First-principles data

Within DFT-LDA, Sn2Ni2La2SiGe (space group #38) (SL with (m, n) = (1, 1)) (remark: doubtful: it includes the strain energy of another functional's geometry) is found to have an E_form of -0.77 eV/atom.